r2SCAN+rVV10 gives ReO2F (space group Cmmm) a transparency bandwidth above the lowest plasmon energy of 0.79 eV, a bandwidth of hyperbolic dispersion of 2.05 eV, a chroma √(a*² + b*²) of 35, a color coordinate L* of 59, an a* of 8 and a CIELAB b* of 34.
PBEsol predicts that SrBiSb (space group P21/m) has a ξ0 (clean limit) of 1216 nm, a product λ⟨ω²⟩ of EPC constant and mean square phonon frequency of 37 meV², a superconducting gap variation over the Fermi surface of 136 %, a λL (clean limit) of 57 nm and a logarithmically averaged phonon energy ħω_log of 6.1 meV.
r2SCAN+rVV10 gives Rb3Na5Ti4O12 (space group Cm) a volume per atom of 14 A^3/atom.
r2SCAN predicts that HfSiTe (space group P4/nmm) has a flat-surface solar absorptance of 58 %, a −ε1/ε2 at 633 nm of 0.00 and a reflectance at 633 nm of 35 %.
r2SCAN+rVV10 gives quartz-type GaAsO4 a ΔEf of -1.7 eV per atom. Experiment gives GaAsO4 (P3121) a formation enthalpy of -240.6 kcal/mol (298 K).
r2SCAN predicts that NaPdSn (space group Pnma) has an E_hull (compound itself excluded from the hull) of -20 meV atom⁻¹, an energy of cohesion of 3.25 eV per atom and a density of states at the Fermi energy of 0.31 per eV per atom.
r2SCAN gives YRe2GeC (space group Cmcm) a magnetic moment of 0.0 μ_B/atom.
r2SCAN gives rhombohedral YOF a static dielectric constant of 12.
HSE06 predicts that SrC2O2N2 (space group R3c) has a computed bandgap of 5.4 eV.
vdW-DF-cx gives AgAuCl2 (space group Pccm) a magnetic moment of 0.0 μ_B/atom.
r2SCAN predicts that YNi2Ge2 (space group I4/mmm) has a flat-surface solar absorptance of 45 %, a visible light transmittance of a film 200 nm thick of 0.0 % and a median-to-maximum ratio of the plasma frequencies along the three principal axes of 0.78.
r2SCAN+rVV10 predicts that RbB2F7 (space group Cm) (remark: without LO-TO splitting) has a maximum zone-center phonon frequency (no LO-TO splitting) of 1229 cm⁻¹.
r2SCAN gives Tl2PbSb (space group P4/nmm) a computed bandgap of 0.0 eV.
r2SCAN+rVV10 predicts that CaHgOCl2 (space group P21/m) has a crystallographic density Dx of 4.80 g/cm^3 and an energy of cohesion of 3.58 eV per atom.
r2SCAN gives KNi2In6Ga3 (space group P6/mmm) a volume per atom of 21 A^3/atom.
r2SCAN gives HfB (space group Cmcm) a crystallographic density Dx of 12.17 g/cm^3, an E_hull (compound itself excluded from the hull) of 26 meV atom⁻¹ and a density of states at the Fermi energy of 0.39 per eV per atom. Experiment gives HfB (phase not stated) a density of 12.8 g/cm³ (specific gravity).
HSE06 gives Sr2H3I (space group P-3m1) a computed smallest valence-to-conduction band separation at the same k-point of 3.60 eV.
r2SCAN gives NbS3 (space group P21/m) (wavelength: 633, thickness: 10) a chroma √(a*² + b*²) of 9, a flat-surface solar absorptance of 62 %, a visible light transmittance of a film 10 nm thick of 71 %, a bandwidth of hyperbolic dispersion of 0.68 eV and a reflectance contrast between polarisations at 633 nm of 7 points.
HSE06 predicts that Na2BiCuBr6 (space group R3) has a computed smallest valence-to-conduction band separation at the same k-point of 3.51 eV.
r2SCAN, of the electrons alone, at long wavelengths gives LiF (space group P63mc) an index of refraction (n) of 1.354 and an optical anisotropy Δn of 0.002. Experiment gives LiF (Fm-3m) a refractive index of 1.3943 (single crystal, at 589 nm).
PBEsol with the coupling to phonons predicts that CaRh6Sb4 (space group P-6m2) has an electronic specific heat coefficient γ of 15.75 mJ/(mol K²).
r2SCAN predicts that NaAlSi2S6 (space group Cc) has a ΔEf of -1.0 eV per atom.
r2SCAN gives KVBr6 (space group C2/c) a magnetic moment of 0.0 μ_B/atom.
PBEsol gives NaPdH2 (space group P4/mmm) a magnetic moment of 0.0 μ_B/atom.
r2SCAN with independent particles and HSE06's gap, at 589 nm gives Hg7Sb2OF14 (space group P1) a birefringence at 589 nm (if below the direct band gap) of 0.520 and a n at 589 nm (for ħω < direct Eg) of 2.02.
r2SCAN gives arsenopyrite-type RhP2 a volume per atom of 15 A^3/atom.
PBE, for the best-conducting or the mean polarisation gives LuPdZn (space group P-62m) (wavelength: 633, thickness: 10) an Epl of the lowest plasmon mode (best-conducting or average polarization) of 12.47 eV.
PBE gives LiGa2SbO6 (space group R3) a magnetic moment of 0.0 μ_B/atom.
optB86b-vdW predicts that Ba2BrF2 (space group P4/nmm) has a magnetic moment of 0.0 μ_B/atom.
r2SCAN predicts that LaAlSn2 (space group Cmcm) has a smallest principal value of the phonon-limited resistivity tensor at 300 K of 21.28 uOhm cm, a maximum-to-minimum directional resistivity ratio of 3.91, a phonon-limited resistivity at 77 K from the Ziman formula (r2SCAN) of 7.33 uOhm cm, a r2SCAN phonon-limited TCR at 300 K of 0.346 % per K, a τ_Drude (300 K, r2SCAN) of 5.1 fs and an intraband plasma energy at the r2SCAN level of 5.22 eV.
anisotropic Eliashberg theory in PBEsol gives Ag2CdZn (space group P4/mmm) a Tc (aniso. Eliashberg) of 0.0 K.
phonons alone in PBEsol, at 300 K predicts that YNiAl2 (space group Cmcm) has an electron mean free path λ (300 K) of 8.4 nm.